Simulation summary

- CH3N adsorbate on NiSi2(111), Si-terminated: rev-vdW-DF2 (remark: this method missed its lab check) ΔE_form with CH4, NH3 and H2 gases as the energy reference 1.30 eV
- CH3NH* dissociation to CH3N* + H* on the CoSi(100) surface exposing both Co and Si: harmonic transition-state theory on rev-vdW-DF2 (remark: this method missed its lab check on barriers) decadic logarithm of the forward rate coefficient in s⁻¹ at 200 °C -0.1, decadic logarithm of the forward rate coefficient in s⁻¹ at 300 °C 2.3, decadic logarithm of the forward rate coefficient in s⁻¹ at 400 °C 3.9, log10 kb (s⁻¹ per site, unit coverages) at 300 °C 5.3
- gas-phase negative ion formation via e⁻ + InHCl2 → InCl2 + H⁻: r²SCAN-D4//ωB97X-D3(BJ) (remark: not checked against measurements) minimum energy thermochemically required for the reaction at 0 K 2.05 eV
- tetragonal P4mm BaTiO3(001) slab between two Ir-terminated IrAl(001) contacts held at the same potential, single-domain TiO2-terminated slab, 17 cation layers thick, CsCl-type IrAl constrained to the slab's in-plane lattice, abrupt contacts: HSE06 band edges on the r²SCAN+rVV10 line-up (remark: this method missed its lab check; the electrode is strained by up to 6.2%; carriers spilled into the film in r2SCAN+rVV10, so barriers and fields reflect a pinned band edge, not the interface) electron injection barrier at the electrode from which the polarization points away 0.66 eV, n-type Schottky barrier with polarisation pointing towards the interface 0.13 eV, p-type Schottky barrier with polarisation pointing away from the interface 2.66 eV, hole Schottky barrier height with polarization pointing toward the interface 3.19 eV
- Ir(111) surface carrying 3.9 adsorbed iodine atoms per nm², with no termination before adsorption, 0.76 nm² surface cell: rev-vdW-DF2//r²SCAN+rVV10 (remark: r2SCAN+rVV10 missed its lab check on level shifts) Φ 4.26 eV, shift in work function (ΔΦ) caused by the surface modification -1.50 eV
- the reaction CH3N(CH)CH3* → CH3N(CH)CH2* + H* on Cu(111): optB88-vdW//rev-vdW-DF2 (remark: the same calculation in rev-vdW-DF2 missed its lab check) transition-state energy relative to the adsorbed reactant 1.09 eV
- gaseous NbH5⁺, doublet, rearranged, cation of: niobium pentahydride: ωB97X-D3(BJ) energy of zero-point vibrations 0.991 eV, lowest normal-mode frequency (harmonic) 311 cm-1, highest normal-mode frequency (harmonic) 2748 cm-1
- a-InGaZnO4 obtained at a quenching rate of 270 K ps⁻¹, In atom (bonded to 6 O at 2.15 to 2.35 Å), quenched structure 5, no defects: r2SCAN (remark: such values missed their lab check, which had only other elements; a learned potential made the glass) C_Q(¹¹⁵In) -158 MHz, electric field gradient asymmetry parameter 0.51
- gas-phase conversion of BCl3 to BCl2SiH3 via silylation by SiH4 with release of HCl: ωB97X-D3(BJ) entropy change of the reaction at 298 K and 1 bar 35.5 J/(mol K), ΔZPVE from reactants to products -2.8 kJ mol⁻¹
- a shorted capacitor of tetragonal (P4mm) PbTiO3 (001) between Pt(001) electrodes, 17 cation planes thick, ending in PbO, fcc Pt strained to fit the film, abrupt single-domain model, with Ca in place of all the outermost cations at its top interface, polarized away from the top interface, planes counted from the interface that the polarization points away from: r²SCAN+rVV10 (remark: not checked against measurements) out-of-plane polar cation–anion displacement in cation layer 1 0.64 Å, out-of-plane polar cation–anion displacement in cation layer 2 0.31 Å, out-of-plane polar cation–anion displacement in cation layer 3 0.41 Å, out-of-plane polar cation–anion displacement in cation layer 4 0.31 Å, out-of-plane polar cation–anion displacement in cation layer 5 0.41 Å, out-of-plane polar cation–anion displacement in cation layer 6 0.31 Å
- reaction Al(acac)(CH3)2* → Al(CH3)2* + acac* on Mo(111), acac: acetylacetonate: RPBE//rev-vdW-DF2 (remark: the barrier may be far too high, as the path may not begin at the reactant's lowest pose) transition-state energy relative to the adsorbed reactant 0.42 eV, transition-state energy referenced to the vapor-phase reactant -0.51 eV
- wurtzite GaN with Mg on 8.33% of the cation sites and Si on 8.33% of the cation sites, (0001) film at -2% biaxial strain, one quasi-random Ga40Mg4Si4N48 cell, single domain: r²SCAN+rVV10 (remark: this method missed its lab check) piezoelectric modulus d33,f of a laterally clamped film along the surface normal 1.34 pm/V
- the gas-phase reaction LuEt3 → LuEt2 + Et: a collision-limit estimate on r²SCAN-D4//PBE0-D3(BJ) (remark: not checked against measurements) upper bound on log10(k∞/s⁻¹) at 200 °C -7.5, upper bound on log10(k∞/s⁻¹) at 300 °C -2.6, upper bound on log10(k∞/s⁻¹) at 400 °C 0.8
- surface reaction CCHCHCHCO_ads → CHCHCHC_ads + CO_ads over Rh(111): rev-vdW-DF2 transition-state C–C bond length for the bond being broken 1.82 Å, magnitude of the TS imaginary frequency with the slab atoms held fixed 415 cm-1, q_ads(TS), net Bader charge -0.55 e, zero-point energy correction to the forward activation energy -0.08 eV
- In-Ga-Zn oxide (amorphous, 1:1:2 metal atomic ratio), O atom (bonded to 2 In, 1 Ga and 1 Zn; 3.24 Å from the defect) at an O vacancy holding two H (charge +2; as one H on metal and a hydroxyl; the missing O was bonded to 2 In and 2 Zn; nearest metals In at 2.0 Å, Zn at 2.5 Å, In at 2.8 Å, Zn at 3.1 Å and Zn at 3.5 Å): LAK on r²SCAN geometries (remark: such values missed their lab check; a learned potential made the glass) NQCC C_Q for ¹⁷O 1.50 MHz
- clean (110) facet of W, reaction [C5H4N]* + Mo(CO)6 → [C5H4N]Mo(CO)5* + CO at a full inhibitor layer of pyridine (bound by pyridine → C5H4N* + ½ H2; 4.7 per nm²), 1.48 nm² supercell: r²SCAN+rVV10 (remark: not checked against measurements) E(adsorbed products) − E(separated reactants) 1.56 eV, ΔE_rxn (separated reactants → separated products) 1.68 eV